Simulation summary

Formula; System; Theory; Remark; Net Al growth per cycle (400 °C) [atoms/nm²]; Net Ru growth per cycle (400 °C) [atoms/nm²]
thermal RuAl ALD on Al-terminated RuAl(100) with the β-diketonate precursor Ru(acac)3 followed in turn by the co-reactants Al(CH3)3 and H2; doses: 10 Pa for 2 s then 100 Pa for 10 s then 100 Pa for 10 s, with 5 s purges, acac: acetylacetonate; a mean-field microkinetic model on r²SCAN+rVV10//rev-vdW-DF2 (worse than guessing on published processes); "this model missed its lab check; the model has no sink for the precursor's carbon, so any that stays limits growth; saturation is unsure, as dense layers rebuild the surface; the cycles deposit an excess of the co-reactant's metal, with solid Al2O3 favoured; the co-reactant alone keeps depositing its own metal"; 59; 0.10